First-principles data

At the r2SCAN level, C on N's site next to Li on Al's site in wurtzite AlN (space group P63mc) (charge -1) (remark: such values missed their lab check) shows an initial-state N 1s core-level binding-energy shift relative to the perfect crystal, averaged over 3 atoms 2.4 Å from the defect center of -1.27 eV, a nitrogen 1s initial-state core-level shift (CLS) in binding energy with respect to the pristine crystal, for the one atom with the lower value among 2 inequivalent types 3.9 Å from the center of the defect of -0.40 eV and an average initial-state N 1s core-level shift (CLS, binding-energy scale) from pristine bulk for 3 atoms in the shell 3.9 Å from the defect center, higher in value of the shell's 2 environments of -0.13 eV.
According to r2SCAN, a Si–Zn defect pair (Si(Ga)–Zn(Ga)) in wurtzite gallium nitride (space group No. 186) (charge state 0) (remark: such values missed their lab check) has a ΔEB(N 1s) w.r.t. perfect bulk (initial-state approx., 1 atom, 1.1 Å from defect center) of -0.10 eV, an initial-state N 1s core-level binding-energy shift relative to the perfect crystal, averaged over 2 atoms 2.4 Å from the defect center of 0.40 eV, an initial-state N 1s core-level binding-energy shift relative to the perfect crystal, averaged over 2 atoms 2.6 Å from the defect center of -0.51 eV, a ΔEB(N 1s) w.r.t. perfect bulk (initial-state approx., 1 atom, 3.2 Å from defect center) of 0.41 eV and a ΔEB(N 1s) w.r.t. perfect bulk (initial-state approx., 1 atom, 3.4 Å from defect center) of -0.50 eV.
At the r2SCAN level, Be on B's site next to N on B's site in h-BN (space group P63/mmc) (at the measured lattice, charge +1) (remark: such values missed their lab check) shows a ΔEB(N 1s) w.r.t. perfect bulk (initial-state approx., 1 atom, 0.7 Å from defect center) of 3.68 eV, a ΔEB(N 1s) w.r.t. perfect bulk (initial-state approx., 1 atom, 1.3 Å from defect center) of 9.11 eV, a ΔEB(N 1s) w.r.t. perfect bulk (initial-state approx., 1 atom, 1.8 Å from defect center) of 4.36 eV, a ΔEB(N 1s) w.r.t. perfect bulk (initial-state approx., 1 atom, 2.0 Å from defect center) of -0.27 eV, a ΔEB(N 1s) w.r.t. perfect bulk (initial-state approx., 1 atom, 2.6 Å from defect center) of 4.39 eV and a ΔEB(N 1s) w.r.t. perfect bulk (initial-state approx., 1 atom, 2.7 Å from defect center) of -0.77 eV.